SnGeSi4 (Imm2), (010) surface, 6.0 Å film, hydrogen-capped
functional: r2SCAN
γ (relative to bulk and molecular H₂): 0.146 J/m2

SnSiGe2 (P3m1), (11-20) surface, 4.1 Å film, hydrogen-capped
functional: PBE
remark: doubtful: it includes the strain energy of another functional's geometry
γ (relative to bulk and molecular H₂): 0.292 J/m2

trigonal ordered Sn₀.₂₅Si₀.₇₅(11-20) slab (P3m1, trigonal), 4.0 Å film, hydrogen-capped
functional: LDA
remark: doubtful: it includes the strain energy of another functional's geometry
γ (relative to bulk and molecular H₂): 0.042 J/m2

monoclinic ordered Si₀.₅Ge₀.₅(001) slab (C2/m, monoclinic), 13.4 Å film, hydrogen-capped
functional: PBEsol
γ (relative to bulk and molecular H₂): 0.385 J/m2

SnGe (F-43m), (110) surface, 10.8 Å film, hydrogen-capped
functional: LDA+SOC
remark: doubtful: it includes the strain energy of another functional's geometry
γ (relative to bulk and molecular H₂): 0.402 J/m2

hexagonal ordered Si₀.₅Sn₀.₅(11-20) slab (P6₃mc, hexagonal), 8.5 Å film, hydrogen-capped
functional: r2SCAN
γ (relative to bulk and molecular H₂): 0.307 J/m2

monoclinic ordered Sn₀.₅Ge₀.₂₅Si₀.₂₅(110) slab (C2/m, monoclinic), 18.3 Å film, hydrogen-capped
functional: PET-OMAD-S (machine-learned potential)
γ (relative to bulk and molecular H₂): 0.445 J/m2

monoclinic ordered Ge₀.₄Si₀.₆(001) slab (C2/m, monoclinic), 10.6 Å film, hydrogen-capped
functional: PBEsol
γ (relative to bulk and molecular H₂): 0.509 J/m2

rhombohedral ordered Si₀.₅Ge₀.₂₅Sn₀.₂₅(11-20) slab (R3m, rhombohedral), 8.2 Å film, hydrogen-capped
functional: PBEsol
γ (relative to bulk and molecular H₂): 0.212 J/m2

monoclinic ordered Ge₀.₂₅Si₀.₇₅(010) slab (P2₁/m, monoclinic), 5.8 Å film, hydrogen-capped
functional: PBE
γ (relative to bulk and molecular H₂): 0.187 J/m2

lonsdaleite (C) (P63/mmc), (10-11) surface, 16.4 Å film, hydrogen-capped
functional: r2SCAN
remark: doubtful: it includes the strain energy of another functional's geometry
γ (relative to bulk and molecular H₂): -0.955 J/m2

germanium (Ge), (111) slab, 16.6 Å film, hydrogen-capped
functional: r2SCAN
remark: doubtful: it includes the strain energy of another functional's geometry
γ (relative to bulk and molecular H₂): 0.291 J/m2

SnGe4Si (P3m1), (11-20) surface, 8.3 Å film, hydrogen-capped
functional: PET-OMat-S+D3(BJ) (machine-learned potential)
γ (relative to bulk and molecular H₂): 0.335 J/m2

2H-silicon carbide(10-10) slab, 5.4 Å film, hydrogen-capped
functional: PBE+D3
remark: doubtful: it includes the strain energy of another functional's geometry
γ (relative to bulk and molecular H₂): 0.092 J/m2

orthorhombic SnSi₂Ge₃(010) slab (Imm2, orthorhombic), 6.1 Å film, hydrogen-capped
functional: PBE
γ (relative to bulk and molecular H₂): 0.234 J/m2

orthorhombic SnSi₅(010) slab (Imm2, orthorhombic), 5.9 Å film, hydrogen-capped
functional: r2SCAN
γ (relative to bulk and molecular H₂): 0.143 J/m2

orthorhombic Ge₅Si(010) slab (Imm2, orthorhombic), 12.1 Å film, hydrogen-capped
functional: PW91
remark: doubtful: it includes the strain energy of another functional's geometry
γ (relative to bulk and molecular H₂): 0.361 J/m2

α-tin(110) slab (Fd-3m, cubic), 4.6 Å film, hydrogen-capped
functional: PBE
remark: doubtful: it includes the strain energy of another functional's geometry
γ (relative to bulk and molecular H₂): 0.471 J/m2

Ge4Si (C2/m), (100) surface, 17.2 Å film, hydrogen-capped
functional: PBEsol
γ (relative to bulk and molecular H₂): 0.439 J/m2

silicon (Si), (111) slab, 9.4 Å film, hydrogen-capped
functional: SCAN
γ (relative to bulk and molecular H₂): 0.111 J/m2

orthorhombic Sn₂SiGe₃(100) slab (Imm2, orthorhombic), 8.3 Å film, hydrogen-capped
functional: PET-OMAD-S (machine-learned potential)
γ (relative to bulk and molecular H₂): 0.321 J/m2

monoclinic SnGeSi(001) slab (C2/m, monoclinic), 5.3 Å film, hydrogen-capped
functional: PET-OMat-S (machine-learned potential)
γ (relative to bulk and molecular H₂): 0.464 J/m2

monoclinic SnGe₅(100) slab (C2/m, monoclinic), 12.5 Å film, hydrogen-capped
functional: PBE
γ (relative to bulk and molecular H₂): 0.381 J/m2

Si3GeSn2 (Imm2), (100) surface, 6.2 Å film, hydrogen-capped
functional: MACE-MPA-0 (machine-learned potential)
γ (relative to bulk and molecular H₂): 0.200 J/m2